Calculated properties

Calculations on Zr(NMe2)4 adsorbed on Ru(0001), with a quarter layer of O in hcp hollows (2×2) (coverage 0.99 per nm², intact) with rev-vdW-DF2 yield a shortest Zr-Ru bond length between adsorbate and surface of 2.84 Å.